With LAK on r2SCAN geometries, we obtain for a Ga atom (bonded to 4 O; 2.97 Å from the defect) at interstitial H (charge -1; as H on metal; nearest metals Ga at 1.5 Å, Zn at 2.7 Å, Ga at 2.8 Å, Ga at 3.0 Å and In at 3.0 Å) in amorphous InGaZnO4 of low density (5.24 g/cm³) (remark: such values missed their lab check; a learned potential made the glass; usually not the lowest form at this charge) a ⁷¹Ga quadrupole coupling constant (C_Q) of 25.4 MHz.